DFT results

According to PBEsol, trigonal ScY3La2S9 (P3m1, trigonal) (remark: doubtful) has a mean electron mass of 2.49 m_e.

According to r²SCAN, orthorhombic Al2YLaO6 (Imm2, orthorhombic) has a lattice constant a of 5.297 Å, a lattice constant b of 7.481 Å, a lattice constant c of 5.318 Å, a density of 5.954 g/cm³, a mean distance to the nearest neighbour of 1.983 Å and a shortest distance from Al to its first shell of neighbours of 1.892 Å.

At the SCAN+rVV10 level, Hf2Ti2MoIr3 (I-4m2) (remark: doubtful: it includes the strain energy of another functional's geometry) shows an energy of formation of -0.94 eV/atom.

According to r²SCAN, orthorhombic Sc3MgC (Cmmm, orthorhombic) has a density of 2.862 g/cm³, a mean distance to the nearest neighbour of 2.456 Å, a lattice constant a of 6.584 Å, a lattice constant b of 13.09 Å, a lattice constant c of 4.609 Å and a mean distance from the C site to its 6 nearest neighbours of 2.293 Å.

According to LDA, Ni2Co5Cu (Cmmm) has a magnetocrystalline anisotropy per volume (positive for an easy axis) of 0.581 MJ/m³, an orbital moment of the most magnetic element of 0.076 μB, a Poisson's ratio (Hill average) of 0.295, a longitudinal speed of sound in a polycrystal of 6.522 km/s, a transverse speed of sound in a polycrystal of 3.517 km/s and an elastic Debye temperature of 540.1 K.

At the OFR2 level, cubic IrLaSi (P213, cubic) (pressurized to 1 GPa) shows a density of states within about 0.4 eV of the Fermi level of 0.388 states/eV per atom.

According to HSE06, monoclinic Ga2Zn2La3 (C2/m, monoclinic) has a density of states within about 0.2 eV of the Fermi level of 0.477 states/eV per atom.

According to vdW-DF3-opt1, trigonal WPbS2Se2 (P-3m1, trigonal) (at the lattice parameters of SnWS2Se2) has a density of states within about 0.2 eV of the Fermi level of 0.391 states/eV per atom.

According to r2SCAN+D3(BJ)-ATM, trigonal Sn4Rh (P3121, trigonal) (pressurized to 0.5 GPa) has a density of states within about 0.4 eV of the Fermi level of 0.284 states/eV per atom.

At the r²SCAN level, cubic Cu7ScO12 (Im-3, cubic) shows a density of 6.092 g/cm³, a mean distance to the nearest neighbour of 1.909 Å, a lattice constant a of 7.190 Å and a mean distance from the Sc site to its 12 nearest neighbours of 2.490 Å.

According to r²SCAN, monoclinic CoZr2Ge (P21/m, monoclinic) (+1% (010) biaxial strain, out-of-plane dimension fixed) has a mean distance to the nearest neighbour of 2.559 Å, a shortest distance from Zr to its first shell of neighbours of 2.623 Å and a longest distance from Zr to its first shell of neighbours of 3.079 Å.

At the PBEsol level, monoclinic Ni4Ru3Hf2 (C2/m, monoclinic) shows a density of states within about 0.2 eV of the Fermi level of 0.801 states/eV per atom.